We ran HSE06 on r2SCAN+rVV10 geometries on polar orthorhombic (Pca21) ZrO2 with Na on 6.25% of the cation sites and compensating vacancies on 4.69% of the O sites (stress-free, one quasi-random Zr30Na2O61 cell, uniform polarization reversal through the tetragonal structure) (remark: not checked against measurements; the tetragonal structure is distorted; the reversed state isn't stable) and found that its barrier to reach the tetragonal phase is 19.5 meV per formula unit.
We ran r2SCAN+rVV10 on ZrO2:Ga (Pca2₁, 6.25% cation-site substitution, 1.56% of O sites vacant for charge balance) ((001) film, +1% biaxial strain, Zr30Ga2O63 SQS cell, homogeneous polarization switching via the tetragonal phase) (remark: not checked against measurements; the reversed state isn't stable) and found that its barrier to reach the tetragonal phase is 10.7 meV per formula unit.
When Hf0.5Zr0.5O2:Ba (Pca2₁, 3.12% cation-site substitution, 1.56% of O sites vacant for charge balance) ((111) film, -3% biaxial strain, Zr16Hf15BaO63 SQS cell, homogeneous polarization switching via the tetragonal phase) is calculated with HSE06 on r2SCAN+rVV10 geometries (remark: not checked against measurements; the tetragonal structure is distorted; the reversed state isn't stable), the barrier to reach the tetragonal phase is 11.2 meV per formula unit.